## (0001)-cut slab of B4 (wurtzite, P63mc) ZnO with 2 cationic layers and vacuum on both sides, (2×2) surface cell, OH⁻ on the positive face and H⁺ on the negative face, 2 of each added per 36 Å²
r²SCAN+rVV10 results
remark: not checked against measurements
⟨M–O⟩ bond length of 3-coordinated O at the negative polar (P⁻) termination: 1.90 Å
mean QTAIM charge of O coordinated by 3 cations at the negative-polarization surface: -1.24 e
⟨d(M–OH)⟩ for μ_3-OH on the P− face: 2.06 Å
mean q_Bader of OH bound to 3 cations (P− surface): -0.65 e

## unsupported 8-cation-layer slab model of the (110) surface of cubic fluorite CeO2 (Fm-3m), 4 H2O(ads) per side per cell, cell area 42 Å²
r²SCAN+rVV10 results
remark: not checked against measurements
average bond length d_avg of surface O coordinated to 3 metal atoms: 2.23 Å
average Bader charge on surface O atoms bonded to 3 cations: -1.12 e
average M–OH bond length for surface OH coordinated to 1 cation: 2.37 Å
average q_Bader of surface OH bound to 1 cation: -0.67 e
average metal–OH bond length of surface μ_3-OH: 2.48 Å
⟨q_Bader⟩ of μ_3-OH at the surface: -0.66 e

## freestanding (110)-oriented monoclinic Hf0.5Zr0.5O2 (P21/c) thin film with a thickness of 8 cation layers, layered Hf/Zr ordering, 1 adsorbed H2O per face, 38 Å² surface cell
r²SCAN+rVV10 results
remark: not checked against measurements; sensitive to the arrangement of H
mean bond length of oxygen with 3 cation neighbours on the face of higher vacuum level E_vac: 2.10 Å
mean net atomic charge from Bader analysis for oxygen bonded to 3 cations at the surface with the higher vacuum energy level: -1.30 e
average bond length of OH bonded to 1 cation on the surface with the higher vacuum level: 2.06 Å
mean q_Bader of OH bound to 1 cation (face with higher E_vac): -0.68 e
mean length of the bonds from μ_2-OH to cations on the higher-vacuum-level face: 2.12 Å
mean QTAIM charge of OH bonded to 2 cations at the surface with the higher vacuum energy level: -0.67 e

## freestanding (-101)-oriented monoclinic HfO2 (P21/c) thin film with a thickness of 8 cation layers, 3 H2O(ads) per side per cell, cell area 35 Å²
r²SCAN+rVV10 results
remark: not checked against measurements; sensitive to the arrangement of H
⟨d_M–O⟩ for μ_3-O at the lower-E_vac surface: 2.08 Å
average Bader charge of O bonded to 3 cations at the surface with the lower vacuum level: -1.29 e
mean d(cation–OH) for OH bonded to 1 cation on the face with lower E_vac: 2.09 Å
avg. Bader charge of 1-fold cation-coordinated OH on the slab face with lower E_vac: -0.68 e
mean bond distance of OH bridging 2 cations on the side with the lower vacuum level: 2.12 Å
average Bader charge of OH bonded to 2 cations on the surface with the lower vacuum level: -0.67 e

## a free-standing (101) film of 8 cation layers cut from polar orthorhombic (Pca21) ZrO2, polar axis c, with 3 × (O replaced by 2 F) on each face per 37 Å² cell
r²SCAN+rVV10 results
remark: not checked against measurements; it may have no barrier to the lower form; only metastable
mean cation–O bond length for 3-coordinate O on the positively polarized surface: 2.07 Å
⟨q_Bader⟩ of O_3c at the positive polar surface: -1.27 e

## a free-standing (001) film of 6 cation layers cut from θ (C2/m) Al2O3, indexed on a 11.8 × 2.9 × 5.6 Å cell, at -2% biaxial strain, bare
r²SCAN+rVV10 results
remark: not checked against measurements
average bond length d_avg of surface O coordinated to 3 metal atoms: 1.95 Å
average Bader charge on surface O atoms bonded to 3 cations: -1.66 e

## a free-standing (100) film of 6 cation layers cut from rutile (P42/mnm) SnO2, 2×1 cell, with 2 × (O replaced by NH) on each face per 30 Å² cell
r²SCAN+rVV10 results
remark: not checked against measurements; sensitive to the arrangement of H
mean bond length of oxygen with 3 cation neighbours on the face of higher vacuum level E_vac: 2.11 Å
mean net atomic charge from Bader analysis for oxygen bonded to 3 cations at the surface with the higher vacuum energy level: -1.30 e

## free-standing β-Ga2O3 (-201) slab (C2/m phase) with 6 cation layers, indices in the a, b, c = 12.2, 3.0, 5.8 Å setting, adsorbate-free
r²SCAN+rVV10 results
remark: not checked against measurements
average bond length d_avg of surface O coordinated to 3 metal atoms: 1.89 Å
average Bader charge on surface O atoms bonded to 3 cations: -1.26 e
average bond length d_avg of surface O coordinated to 4 metal atoms: 2.04 Å
average Bader charge on surface O atoms bonded to 4 cations: -1.31 e

## free-standing (11-20) film of 8 cation layers cut from hexagonal (P-3m1) La2O3, indices in the a, b, c = 3.9, 3.9, 6.1 Å setting, adsorbate-free
r²SCAN+rVV10 results
remark: not checked against measurements
average bond length d_avg of surface O coordinated to 3 metal atoms: 2.36 Å
average Bader charge on surface O atoms bonded to 3 cations: -1.37 e
average bond length d_avg of surface O coordinated to 4 metal atoms: 2.50 Å
average Bader charge on surface O atoms bonded to 4 cations: -1.40 e

## unsupported (001) thin film of brookite-phase TiO2 with 6 cation layers, Miller indices referred to a 9.2 × 5.4 × 5.1 Å cell, 5 HF adsorbed per 50 Å² surface cell on each side
r²SCAN+rVV10 results
remark: not checked against measurements
average bond length d_avg of surface O coordinated to 3 metal atoms: 1.96 Å
average Bader charge on surface O atoms bonded to 3 cations: -1.17 e
average metal–OH bond length of surface μ_2-OH: 1.99 Å
⟨q_Bader⟩ of μ_2-OH at the surface: -0.58 e
average Bader charge of surface H2O not bonded to any cation: 0.07 e
average M–H2O bond length for surface H2O coordinated to 1 cation: 2.00 Å